r²SCAN+D3(BJ)-ATM run on NbWS2Te2 in Pm (remark: doubtful: it includes the strain energy of another functional's geometry) finished: WSTe–NbSTe mixing energy (R3m endmembers as reference) = 2.507 meV atom⁻¹